amorphous phase of In-Ga-Zn-O with 2:1:2 cation stoichiometry, Zn atom (bonded to 5 O; to 4 O without the defect; 2.62 Å from the defect) at interstitial H (charge -1; as a hydroxyl; nearest metals Ga at 2.4 Å, Zn at 2.4 Å, Zn at 2.6 Å, Zn at 2.7 Å and Zn at 2.9 Å) by HSE06 on r2SCAN geometries (remark: such values missed their lab check; a learned potential made the glass; metals trap two of the electrons, and in HSE06 such forms are almost never as stable as charge +1; includes a lasting rearrangement of the glass) => quadrupole coupling C_Q of ⁶⁷Zn 22.3 MHz
Zr2Cu (space group I4/mmm), r2SCAN structure by PBEsol + Boltzmann transport with a constant relaxation time (remark: the same calculation in r2SCAN missed its lab check on Hall coefficients for a constant mean free path; the lattice has imaginary phonons at 295 K in one or more functionals; the mean Hall coefficient's sign depends on the scattering that is assumed) => ordinary weak-field Hall coefficient at 295 K (negative if electron-like) (field along a) 0.259 ×10⁻¹⁰ m³/C, ordinary weak-field Hall coefficient at 295 K (negative if electron-like) (field along c) -1.63 ×10⁻¹⁰ m³/C, ordinary weak-field Hall coefficient at 295 K (negative if electron-like) (averaged over directions) -0.370 ×10⁻¹⁰ m³/C
free pair of neutral silver and tellurium atoms, lowest-energy electronic solution found, head-on encounter, energy as ECM by scalar-relativistic LDA (remark: not checked against measurements) => distance of closest approach (at 1 eV) 1.931 Å, distance of closest approach (at 3 eV) 1.852 Å, distance of closest approach (at 10 eV) 1.688 Å, distance of closest approach (at 30 eV) 1.479 Å, distance of closest approach (at 100 eV) 1.221 Å, distance of closest approach (at 300 eV) 0.979 Å
aqueous Si(OH)3-OSiH3 + HF reaction (Si–O cleavage, SiO2 cluster model), microsolvated by 3 extra waters, 1 mol/L etchant, associative route by r2SCAN-D4/SMD//B3LYP-D4 (remark: this method missed its lab check) => Gibbs energy of the reactant complex relative to the separated reactants (25 °C) 10.9 kJ/mol, Gibbs energy of the first transition state relative to the separated reactants (Si-F forms and 2 H transfers, 25 °C) 49.1 kJ/mol, Gibbs energy of the first intermediate relative to the separated reactants (adduct, 25 °C) 26.3 kJ/mol, Gibbs energy of the second intermediate relative to the separated reactants (adduct, 25 °C) 38.9 kJ/mol, Gibbs energy of the product complex relative to the separated reactants (25 °C) 8.6 kJ/mol
α-quartz SiO2(0001) with 9.7 OH per nm² before adsorption, all in geminal Si(OH)2 pairs, after taking up 2.8 HF per nm², removal of one surface atom as H2O(g), cell area 1.44 nm² by r2SCAN+rVV10 (remark: not checked against measurements; an upper bound) => removal energy (at the easiest site found, with any ligands taken from the surface) 0.66 eV
atomic Cl adsorbed on fluorinated α-Al2O3(0001), with 15.3 bridging F per nm², 0.73 adsorbates per nm² by r2SCAN+rVV10 => net Bader charge on the adsorbate 0.00 e, vacuum level shift on adsorption 0.04 eV, magnitude of the adsorbate's Hirshfeld spin moment 0.96 μB
180° domain wall on (010) in polar orthorhombic (Pca21) ZrO2, with the tetragonal pattern reversed and the polar layers shifted by half a cell, strained across the polar axis by 0% along a and +1.5% along b by LDA on r2SCAN+rVV10 geometries (remark: not checked against measurements; the cell's two walls differ) => wall energy 298.7 mJ/m², barrier for the whole wall to move one step (with oxygen staying in its cation tetrahedron) 297.4 mJ/m²
Mo at the Σ5 (310)[001] symmetric tilt grain boundary in fcc Cu, substituting for Cu 3.3 Å from the boundary plane, one solute atom per 0.81 nm² by DFT (r2SCAN) (remark: this method missed its lab check) => segregation energy from a substitutional site in bulk Cu (negative if bound) -0.21 eV
the Σ59 (553)[1-10] symmetric tilt grain boundary in rock-salt TiC by DFT (PBEsol) (remark: not checked against measurements) => grain boundary energy 2.521 J/m²
adsorbate-free InP(110), reaction Si (adatom) + In (top layer) → Si (top layer) + In (adatom) (an adatom's exchange into the top layer), surface supercell of 1.47 nm² by HSE06-D3(BJ)//r2SCAN+rVV10 (remark: not checked against measurements) => reaction energy -1.22 eV
amorphous In-Ga-Zn oxide (In:Ga:Zn = 1:4:1), O atom (bonded to 1 In, 2 Ga and 1 Zn; 2.69 Å from the defect) at interstitial H (charge -1; as H on metal; nearest metals Zn at 1.6 Å, Ga at 1.8 Å, Ga at 2.7 Å, Ga at 3.4 Å and Ga at 3.4 Å) by LAK on r2SCAN geometries (remark: such values missed their lab check; a learned potential made the glass; usually not the lowest form at this charge; the sign means little, as η is near 1) => quadrupole coupling C_Q of ¹⁷O 4.04 MHz
N on O's site in a stack of amorphous HfO2 and amorphous SiO2 between TiN(001) electrodes with 1.7 more O per nm², z = 2.1 Å from the electrode's outer plane, interface 2 (with amorphous SiO2), 1 Si + 1 Ti coordination, 8.6×10¹³ cm⁻² by hybrid DFT (HSE06) (remark: one site in one model) => number of Bader electrons that the electrode gains from the defect -0.22, Bader charge of the N atom -1.70 e
free pair of neutral beryllium and gold atoms, most stable electronic state found, E = 0 for the dissociated atoms by scalar-relativistic MP2 (remark: not checked against measurements) => interaction energy (0.15 Å apart) 9143.1 eV, interaction energy (0.2 Å apart) 5055.4 eV, interaction energy (0.25 Å apart) 3108.8 eV, interaction energy (0.3 Å apart) 2049.7 eV, interaction energy (0.35 Å apart) 1401.0 eV, interaction energy (0.4 Å apart) 980.9 eV
free pair of neutral tantalum and platinum atoms, for the lowest-energy unrestricted determinant found by scalar-relativistic r2SCAN => expectation value of S² (1 Å apart) 3.76, expectation value of S² (1.1 Å apart) 3.76, expectation value of S² (1.2 Å apart) 3.76, expectation value of S² (1.3 Å apart) 3.76, expectation value of S² (1.4 Å apart) 3.76, expectation value of S² (1.5 Å apart) 1.42
NiSi (space group Pnma), Fe on Ni's site by optB86b-vdW on r2SCAN geometries (remark: not checked against measurements) => solution energy (against bulk Fe and bulk Ni) 0.02 eV
the aqueous cleavage of the Ti-O bond of Ti(OH)3-OSi(OH)3 (a cluster model of a silicate of Ti) by water, 3 further explicit waters, in pure water, hydrolysis by LC-ωPBE-D3(BJ)/SMD//B3LYP-D4 (remark: this method missed its lab check; the metal has fewer neighbors than in many solids, so may react far more easily than its film; the metal may hold too few waters; ωB97M-V's barriers on metals are below measured ones; forms with a further bridge, which can be much lower, were left out) => Gibbs energy barrier at 25 °C (largest rise from the reactants or any minimum reached first) 32.6 kJ/mol, log10 of the Eyring rate per bond in s⁻¹ (25 °C, in pure water) 7.1
layered hexagonal (held flat) ZnO with Be on 4.17% of the cation sites, stress-free, one quasi-random Zn46Be2O48 cell by DFT (r2SCAN) (remark: not checked against measurements) => energy relative to the wurtzite phase 137.2 meV per formula unit
extra H atom at an interstitial site near the amorphous Al2O3/amorphous In3GaZn2O8 interface, z = 3.2 Å into a-Al2O3 (z = 0 at interface 1), nearest bonded atoms 1 O at q = +1 and 3 Al at q = -1, εF = ε_VBM of a-In3GaZn2O8, μ set by molecular H2 by HISS (remark: one site in one model; not checked against measurements) => formation energy (charge +1) -3.37 eV, formation energy (charge 0) 2.59 eV, formation energy (charge -1) 5.36 eV
anatase (TiO2), N_O defect, charge +2, spin 1/2, about Cs symmetry, nucleus: Ti with 5 O at 1.84 to 1.96 Å and 1 N at 2.08 Å, 2.08 Å from the atom with the most spin by hybrid DFT (HSE06) (remark: this charge is never the stable one) => isotropic ⁴⁷Ti hyperfine coupling a 2.44 MHz, axial ⁴⁷Ti hyperfine coupling b (A∥ = a + 2b) 0.20 MHz, quadrupole coupling eQVzz/h of ⁴⁷Ti 36.0 MHz, field-gradient asymmetry η 0.33, net spin on the atom (in its Voronoi cell) -0.009 electrons, net s spin on the atom (in its PAW sphere) -0.001 electrons
Pt_3 cluster on Si(100)-(2×1) with H on both dimer atoms, one apiece, lowest-energy structure found, surface reactions included by DFT (PBEsol) (remark: the same calculation in r2SCAN+rVV10 missed its lab check; may include a change of the surface itself; it reacts with the surface, and a lower structure may well be missing) => binding energy per atom against isolated adatoms (positive if bound) 0.78 eV, energy per atom relative to the bulk metal 0.43 eV
bare (001) surface of the monoclinic polymorph of WO3, ordered monolayer of the thiol C6H6S (R-SH → RS* + H*, R = phenyl, H* on a surface anion), 2-molecule cell, 3.69 molecules/nm² by rev-vdW-DF2 (remark: this kind of calculation missed its lab check; protons moved, so the layer isn't quite the equation's product) => monolayer thickness (from the uncoated surface's top atom to the molecules', not counting H) 3.6 Å
gaseous MoHF4⁺, singlet, rearranged, cation of: tetrafluorohydridomolybdenum by ωB97X-D3(BJ) (remark: lacks the spin-orbit correction) => zero-point energy 0.491 eV, lowest harmonic wavenumber 26 cm-1, highest harmonic wavenumber 3798 cm-1
amorphous phase of In-Ga-Zn-O with 4:2:3 cation stoichiometry, In atom (neighbours O at 2.05, 2.12, 2.15, 2.17 and 2.25 Å; nearest metal Zn at 3.12 Å), defect-free, melt-quenched sample 6 by HSE06 ΔSCF on r2SCAN geometries (remark: not checked against measurements; a learned potential made the glass) => core-level In 3d binding-energy shift (relative to its element's mean in the defect-free film) 0.18 eV
surface reaction Sc(CH3)Cl2_ads → ScCl2_ads + CH3_ads at the Al/Sc-terminated (111) surface of Al3Sc by rev-vdW-DF2 => Sc-C distance in the transition state (breaking bond) 2.84 Å, magnitude of the transition state's imaginary frequency (rigid slab) 136 cm-1, net Bader charge on the adsorbate in the transition state -0.65 e, zero-point correction to the forward barrier -0.03 eV